First-principles data

r²SCAN predicts that an O atom (bonded to 2 In and 1 Zn; 3.68 Å from the defect) at an O vacancy holding one H (charge -1; as H on metal; the missing O was bonded to 2 Ga and 1 Zn; nearest metals Ga at 1.4 Å, Ga at 1.4 Å, Zn at 1.9 Å, Ga at 3.8 Å and In at 3.8 Å) in amorphous InGaZnO4 of low density (5.24 g/cm³) (remark: such values missed their lab check; a learned potential made the glass; metals trap two of the electrons, and in HSE06 such forms are almost never as stable as charge +1) has a ¹⁷O quadrupole coupling C_Q (eQV_zz/h) of 4.59 MHz and an asymmetry ηQ of the quadrupole coupling tensor of 0.30.